{"compound": "AlGe2Sb", "space_group": "I-42d", "method": "DFT-PBEsol", "lowest optical phonon at the zone centre (negative if imaginary) [cm⁻¹]": 56.63}
{"compound": "BeAl2SiAs4", "space_group": "I-42m", "method": "DFT-PBEsol", "formation energy [eV/atom]": -0.30}
{"compound": "Zr3C2N", "space_group": "I4/mmm", "method": "HISS", "density of states within about 0.2 eV of the Fermi level [states/eV per atom]": 0.161}
{"compound": "SbAsN6", "space_group": "R3", "system": "+0.5% [11-20] uniaxial strain", "method": "DFT-PBEsol", "computed band gap [eV]": 0.81}
{"compound": "SrRhFeB2", "space_group": "I-4m2", "method": "DFT-PBEsol", "remark": "without LO-TO splitting", "highest zone-center phonon frequency [cm-1]": 669}
{"compound": "VSSe", "space_group": "P3m1", "method": "AM05", "density of states within about 0.4 eV of the Fermi level [states/eV per atom]": 0.619, "spin polarisation near the Fermi level [%]": -8.48, "largest spin moment on one atom [μB]": 0.573}
{"compound": "HfSn3O8", "space_group": "P-4m2", "method": "DFT-r2SCAN", "volume [Å³/atom]": 13.7}
{"compound": "SrAu3Ga2", "space_group": "P6/mmm", "method": "PET-OMAD-S (machine-learned potential)", "bulk modulus [GPa]": 84}
{"compound": "Rb2TeO2F4", "space_group": "I4/m", "method": "DFT-PBEsol", "volume [Å³/atom]": 19.4}
{"compound": "Pd3Al", "space_group": "Pm-3m", "system": "on the lattice of Pd3In", "method": "DFT (LDA)", "remark": "without LO-TO splitting", "highest zone-center phonon frequency [cm-1]": 193}
{"compound": "LiTlCl2", "space_group": "Cmcm", "system": "ε_biax = -3% in the (010) plane", "method": "DFT-r2SCAN", "computed band gap [eV]": 3.53}
{"compound": "ordered Zn0.5Cd0.5Se", "space_group": "P3m1", "system": "m/n superlattice, m = 1, n = 1", "method": "PET-OMAD-S+D3(BJ) (machine-learned potential)", "mean lattice thermal conductivity at 300 K [W/(m K)]": 4.899, "lattice thermal conductivity across the c axis at 300 K [W/(m K)]": 4.858, "lattice thermal conductivity along the c axis at 300 K [W/(m K)]": 4.981, "mean lattice thermal conductivity at 300 K with a single isotope of each element [W/(m K)]": 4.996}
{"compound": "W2IrNi", "space_group": "Pmm2", "system": "-3% [100] uniaxial strain", "method": "DFT-HSE06", "remark": "without LO-TO splitting", "highest zone-center phonon frequency [cm-1]": 230}
{"compound": "Sn2SSeTe2", "space_group": "P3m1", "system": "-1% biaxial strain in the (0001) plane", "method": "HSE06+D3(BJ)", "computed band gap [eV]": 0.00}
{"compound": "PdNi2Ge4", "space_group": "R-3m", "method": "DFT-r2SCAN", "lowest optical phonon at the zone centre (negative if imaginary) [cm⁻¹]": 78.67}
{"compound": "LaY3Rh4", "space_group": "Cm", "method": "DFT-PBEsol", "formation energy [eV/atom]": -0.71}
{"compound": "NbVIr2", "space_group": "P4/mmm", "method": "DFT-r2SCAN", "computed band gap [eV]": 0.00}
{"compound": "LiZnGe", "space_group": "F-43m", "method": "DFT-PBEsol", "elastic Debye temperature [K]": 134.9}
{"compound": "Mo2GaC MAX phase", "system": "ε_biax = +2% in the (0001) plane", "method": "DFT-HSE06", "volume [Å³/atom]": 13.3}
{"compound": "CsNaZnO2", "space_group": "C2/c", "method": "r2SCAN+D3(BJ)", "static dielectric constant": 10.5}
{"compound": "CaMgSn", "space_group": "P63mc", "method": "DFT-PBEsol", "lowest optical phonon at the zone centre (negative if imaginary) [cm⁻¹]": 86.18}
{"compound": "SnBi3", "space_group": "Pmm2", "method": "vdW-DF3-opt2", "remark": "doubtful", "mean Fermi velocity [10⁵ m/s]": 6.011}
{"compound": "ScMoFe4", "space_group": "F-43m", "method": "DFT-PBEsol", "volume [Å³/atom]": 12.5}
{"compound": "Ba2AuSi", "space_group": "R3m", "method": "optB86b-vdW", "volume [Å³/atom]": 37.5}
{"compound": "Cd6SeTe3S2", "space_group": "C2", "method": "DFT-PBEsol", "formation energy [eV/atom]": -0.37}
{"compound": "HfGa2Al3", "space_group": "P-4m2", "method": "r2SCAN+SOC", "formation energy [eV/atom]": -0.23}
{"compound": "MgWS4", "space_group": "P2/c", "method": "DFT-r2SCAN", "remark": "doubtful: the gap is so narrow that the bands may be crossed or inverted", "computed smallest direct gap [eV]": 0.153}
{"compound": "InGa6P7", "space_group": "I-4m2", "method": "PET-MAD-S 1.6 (machine-learned potential)", "bulk modulus [GPa]": 76}
{"compound": "K2CaMgP2", "space_group": "P-4m2", "method": "DFT-PBEsol", "bulk modulus [GPa]": 30}
{"compound": "Hf2TiSe3Te3", "space_group": "P3m1", "system": "+1.5% uniaxial strain along [11-20]", "method": "r2SCAN+D3(BJ)", "volume [Å³/atom]": 27.1}
{"compound": "GaAl2N3", "space_group": "P-3m1", "system": "+2% [11-20] uniaxial strain", "method": "MACE-MPA-0 (machine-learned potential)", "volume [Å³/atom]": 8.9}
{"compound": "Ta8Hg", "space_group": "I4/mmm", "method": "PET-OMat-S (machine-learned potential)", "elastic constant C44 [GPa]": 81.79, "Poisson's ratio (Hill average)": 0.363}